DFT results

According to r2SCAN+rVV10, the (10-14) surface plane of trigonal NiPtS2Cl2 (space group P-3m1) has a surface energy of 0.69 J/m2.
According to DFT-PBEsol, hexagonal TbAu3In2 (space group P63/mmc) (wavelength: 633, thickness: 10) has a yellowness b* of -1, a chroma C* of 2, a share of sunlight that a flat surface absorbs of 31 %, a transmittance of daylight through a film 10 nm thick of 16 %, a width of the hyperbolic range of photon energy of 0.01 eV and a contrast of the reflectance between polarisations at 633 nm of 4 points.
At the r2SCAN with the coupling to phonons level, BaCu (space group P63/mmc) (spin-orbit: if heavy) shows a Sommerfeld coefficient γ in r2SCAN, with any correction for spin-orbit coupling of 2.42 mJ/(mol K²).
At the r2SCAN+U level, the (101) surface plane of orthorhombic MnTe2O5 (space group Pbcn) shows a surface energy of 0.44 J/m2.
According to isotropic Eliashberg theory in r2SCAN, cubic VMo (space group Fd-3m) (spin-orbit: if heavy) has a superconducting temperature by isotropic Eliashberg theory in r2SCAN, with any correction for spin-orbit coupling of 0.2 K.
At the DFT (r2SCAN) level, TiVC2 (space group R-3m) shows a shear modulus of 217 GPa and a Young's modulus of 522 GPa.
At the DFT (r2SCAN) level, the (110) surface of P2O5 (space group C2/c) shows a surface energy of 0.64 J/m2.
At the r2SCAN+rVV10 level, the (010) surface plane of orthorhombic LiPtSbS3 (space group P212121) shows a surface energy of 0.42 J/m2.